Pu2CrNa3Se6 (C2/m) by r²SCAN shifted to the HSE06 gap -> calculated optical absorption onset relative to E_g 0.35 eV, photon energy at which the direct absorption coefficient reaches 10 μm⁻¹ 1.72 eV, direct optical absorption coefficient α at λ = 589 nm 17 per μm, photovoltaic efficiency limit of a 0.5 μm film from direct optical transitions 22.8 %
AuKRbAs (Ama2) by r²SCAN+rVV10 shifted to the HSE06 gap -> calculated optical absorption onset relative to E_g 0.53 eV, photon energy at which the direct absorption coefficient reaches 10 μm⁻¹ 2.38 eV, direct optical absorption coefficient α at λ = 589 nm 0.89 per μm, photovoltaic efficiency limit of a 0.5 μm film from direct optical transitions 20.6 %